Calculated properties

Q: What does PET-MAD-S 1.6 (machine-learned potential) give for La2Rh2PdGa3 in Amm2?
A: The formation energy is -0.9 eV per atom.

Task: estimate the r2SCAN-L result for CaCu2Sn2 in I4/mmm.
Answer: formation energy -0.3 eV per atom

Q: What does DFT-HSE06 give for Ge4SOTe2 in Fmm2?
A: The formation energy is -0.2 eV per atom.

Q: What does DFT-r2SCAN give for La2InO2 in I4/mmm?
A: The formation energy is -2.7 eV per atom.

Q: What does DFT-PBEsol give for Co2Al5 in R-3m (spins ferromagnetic)?
A: The formation energy is -0.2 eV per atom.
Measurements on Co2Al5 (ε, P63/mmc) find a formation enthalpy of -294 kJ/mol.

Task: estimate the DFT-HSE06 result for LiHg2GaSe4 in I-4.
Answer: formation energy -0.7 eV per atom

Q: What does LAK give for Ga3N2P in R3 (remark: doubtful: it includes the strain energy of another functional's geometry)?
A: The formation energy is -0.4 eV per atom.

Task: estimate the DFT-PBEsol result for AgAlS2 (silver thioaluminate) in Amm2.
Answer: formation energy -0.6 eV per atom

Q: What does DFT-HSE06 give for MnFe2B4 in Immm (remark: doubtful: it includes the strain energy of another functional's geometry)?
A: The formation energy is 0.0 eV per atom.

Q: What does DFT-PBEsol give for Ga3AlNP3 in Pmm2?
A: The formation energy is -0.4 eV per atom.

Task: estimate the DFT-r2SCAN result for InGa5AsSb5 in P3m1.
Answer: formation energy -0.3 eV per atom

Q: What does PET-OMat-S (machine-learned potential) give for In3GaAs2Sb2 in Pmm2?
A: The formation energy is -0.2 eV per atom.

Task: estimate the PET-OMAD-S (machine-learned potential) result for Al4NPAs2 in P3m1.
Answer: formation energy -0.4 eV per atom

Q: What does DFT-r2SCAN give for SnPb4S5 in R-3m?
A: The formation energy is -0.6 eV per atom.

Task: estimate the PET-OMat-S (machine-learned potential) result for Hf3Ni2Si3Ge in Cm.
Answer: formation energy -0.7 eV per atom

Q: What does PET-OMat-S (machine-learned potential) give for In6Al2Sb3As5 in R3m?
A: The formation energy is -0.2 eV per atom.